DFT results

[r2SCAN on HSE06 geometries] α-gallium(III) nitride, Sr_Ga, charge 0, spin 1/2, about Cs symmetry, nucleus: Ga with 4 N at 1.92 to 1.96 Å, 1.96 Å from the atom with the most spin, mean of 2 alike: CQ(⁶⁹Ga) = 19.3 MHz, spin-up minus spin-down electron count in the atom's Voronoi cell = -0.008 electrons
[r2SCAN on HSE06 geometries] beta-gallia [C2/m], (Be_Ga + F_O) complex, charge +1, spin 1/2, on the Ga site with 4 O at a mean 1.84 Å and the O site with 3 Ga at a mean 1.91 Å, about C1 symmetry, nucleus: Ga with 4 O at 1.82 to 1.87 Å, 3.38 Å from the atom with the most spin: CQ(⁶⁹Ga) = 20.7 MHz, spin-up minus spin-down electron count in the atom's Voronoi cell = -0.002 electrons